Sc$_{2}$NiCu$_{6}$ (C2/m, #12), (100) surface, 10.9 Å film | HSE06 | calculated band gap: 0.00 eV
Ag5ZnAs (P4/mmm) | HSE12s | calculated band gap: 0.00 eV
SbS$_{2}$ (C2/m, #12), 2D form, 2 layers | GW (G0W0@r2SCAN) | calculated band gap: 2.33 eV
In$_{3}$AlN$_{3}$P (P3m1, #156) | r2SCAN | calculated band gap: 0.00 eV